clean Si(001)-2×1, gain peak (mostly the Si-H stretch of SiH bonded to three Si) in the infrared difference spectrum (after less before, reacting groups only, field normal to the surface, 20 cm-1 line width) of the step SiH3CH3(g) → SiH2CH3* + H* (at the two atoms of one dimer (bare Si and bare Si)), 2.4 nm² cell by r²SCAN+rVV10 (remark: the product may have lower forms) → ν̃_harm 2153 cm-1
hydroxylated (010)-oriented β-Ga2O3 surface with 5.8 × 10¹⁴ terminal and 5.8 × 10¹⁴ bridging OH per cm², band of the bend of OH bonded to two Ga (the 6th highest in wavenumber of 6 such; 2 modes per cell), cell covering 1.4 square nanometres by rev-vdW-DF2 (remark: such values missed their lab check in r2SCAN+rVV10) → intensity-weighted mean harmonic frequency 663 cm-1